DFT results

When Ca2YSnO (P4/mmm) is calculated with r²SCAN, the mean atomic volume is 22 A^3/atom.
We ran r²SCAN on TiZn5 (Cmmm) and found that its mean atomic volume is 14 A^3/atom.